DFT results

When Be2 Cd3 S1 Se4 in I-4m2 (biaxially strained by -1.5% in the (001) plane) is calculated with r2SCAN meta-GGA, the harmonic average of the effective mass of holes over crystal directions is 0.347 mₑ, the strain energy is 2.695 meV/atom and the mean in-plane stress σ∥ (positive = tensile) is -1.153 GPa. We ran TASK on H2 S1 Se3 V2 in R3m and found that its harmonic average of the effective mass of holes over crystal directions is 1.259 mₑ. When MgCd3STe3 in R3m is calculated with DFT-LDA, the harmonic average of the effective mass of holes over crystal directions is 0.189 mₑ. When C1 F1 Hg1 O3 Rb1 in P-6m2 (at the lattice parameters of RbCdCO₃F) is calculated with r2SCAN meta-GGA (remark: doubtful), the harmonic average of the effective mass of holes over crystal directions is 1.758 mₑ. When Cd2 Cs1 Na2 O4 Rb1 in C2 (biaxially strained by -2.4% in the (001) plane) is calculated with r2SCAN meta-GGA, the harmonic average of the effective mass of holes over crystal directions is 1.524 mₑ, the strain energy is 5.449 meV/atom and the mean in-plane stress σ∥ (positive = tensile) is -1.960 GPa. When Br1 Cs2 I3 Sn1 in I4mm is calculated with GGA-PBEsol, the harmonic average of the effective mass of holes over crystal directions is 0.117 mₑ. We ran GGA-PBEsol on Bi2TaPO8 in P2/c and found that its harmonic average of the effective mass of holes over crystal directions is 1.203 mₑ. When cubic potassium metatantalate (biaxially strained by +2% in the (110) plane, cell otherwise fixed) is calculated with r2SCAN meta-GGA (remark: doubtful), the harmonic average of the effective mass of holes over crystal directions is 1.520 mₑ. When Hf1 O5 Pb1 Si1 in C2/c (biaxially strained by -1.5% in the (100) plane) is calculated with GGA-PBEsol, the harmonic average of the effective mass of holes over crystal directions is 1.044 mₑ, the strain energy is 6.542 meV/atom and the mean in-plane stress σ∥ (positive = tensile) is -4.962 GPa. When Ca4 O10 Sn3 in I4/mmm is calculated with GGA-PBEsol, the harmonic average of the effective mass of holes over crystal directions is 1.145 mₑ. We ran r2SCAN meta-GGA on As1 Cs1 H1 in C2/m and found that its harmonic average of the effective mass of holes over crystal directions is 0.570 mₑ, its shear modulus (VRH average) is 6.20 GPa, its Young's modulus (Voigt–Reuss–Hill average) is 15.66 GPa, its VRH Poisson's ratio is 0.262 and its aggregate compressional wave velocity VP is 2.223 km/s. We ran SCAN on Ga2 Mg2 O5 in P6₃/mmc (remark: doubtful) and found that its harmonic average of the effective mass of holes over crystal directions is 3.068 mₑ. We ran DFT-LDA on WOBr₄ (tungsten tetrabromide oxide) in I4 (biaxially strained by -1.5% in the (001) plane) (remark: doubtful) and found that its harmonic average of the effective mass of holes over crystal directions is 0.395 mₑ, its strain energy is 1.828 meV/atom and its mean in-plane stress σ∥ (positive = tensile) is -0.874 GPa. When C17H15NO4 in P1 (+2% biaxial strain in the (001) plane) is calculated with r2SCAN+D3(BJ) (remark: doubtful), the harmonic average of the effective mass of holes over crystal directions is 6.603 mₑ. When Ge1 H12 Si1 Sr2 in R-3m (biaxially strained by +2.4% in the (0001) plane, cell otherwise fixed) is calculated with r2SCAN meta-GGA (remark: doubtful), the harmonic average of the effective mass of holes over crystal directions is 0.768 mₑ. When MgHg2ZnSe4 in Ama2 is calculated with N12, the harmonic average of the effective mass of holes over crystal directions is 0.146 mₑ. When C8H10 in P21/c (at 4 GPa) is calculated with SCC-DFTB+LJ (tight binding) (remark: doubtful), the harmonic average of the effective mass of holes over crystal directions is 8.904 mₑ. When Ge1 Hf2 O8 Si1 in P-4m2 is calculated with mBJ, the harmonic average of the effective mass of holes over crystal directions is 3.123 mₑ. When ZnSe (zinc monoselenide) in R3m is calculated with r2SCAN meta-GGA, the harmonic average of the effective mass of holes over crystal directions is 0.337 mₑ, the shear modulus (VRH average) is 29.68 GPa, the Young's modulus (Voigt–Reuss–Hill average) is 77.30 GPa, the C11 is 107.8 GPa and the C12 is 48.77 GPa. Experimentally, ZnSe (F-43m) has a hole mass of 0.6 m_e (density-of-states), a shear modulus of 29 GPa (polycrystal, 298 K) and a Young's modulus of 69 GPa. We ran r2SCAN meta-GGA on Na₂SeO₄ (disodium selenate) in Cmcm and found that its harmonic average of the effective mass of holes over crystal directions is 3.221 mₑ. When Y2InGa2N5 in I4mm is calculated with r2SCAN meta-GGA (remark: doubtful), the harmonic average of the effective mass of holes over crystal directions is 0.886 mₑ. When Cl2 P1 in P-1 is calculated with optB86b-vdW, the harmonic average of the effective mass of holes over crystal directions is 1.335 mₑ. We ran rSCAN on Mg4HgPbSe4Te2 in Cm and found that its harmonic average of the effective mass of holes over crystal directions is 1.024 mₑ. We ran r2SCAN meta-GGA on Ag1 F1 Pb1 Te1 in P4/nmm (remark: doubtful) and found that its harmonic average of the effective mass of holes over crystal directions is 0.706 mₑ.